Computed values

formula, system, method, remark, result
conversion of adsorbed CH2CHCHCH2 and adsorbed oxygen into adsorbed CH2CHCHCH and adsorbed OH on Rh(100), -, harmonic transition-state theory on optB88-vdW//rev-vdW-DF2, the same calculation in rev-vdW-DF2 missed its lab check on barriers, "base-10 logarithm of the per-site forward rate constant in s⁻¹ at 200 °C and unit coverages 0.8; base-10 logarithm of the per-site forward rate constant in s⁻¹ at 300 °C and unit coverages 2.7; base-10 logarithm of the per-site forward rate constant in s⁻¹ at 400 °C and unit coverages 4.1; common logarithm of the rate constant of the back reaction in s⁻¹ per site, at 300 °C and unit coverages 3.4"
dissociation of adsorbed CH3CH2I into adsorbed CH2CH2I and H on CO-precovered Ru(0001) (9.8 CO per nm²), slab area 1.02 × 10⁻¹⁴ cm² per cell, harmonic transition-state theory on rev-vdW-DF2, "this method missed its lab check on clean surfaces' barriers; only an estimate, as no saddle converged; further bonds break past the saddle", log10 k_fwd (s⁻¹) at 200 °C 1.3; log10 k_fwd (s⁻¹) at 300 °C 3.1; log10 k_fwd (s⁻¹) at 400 °C 4.4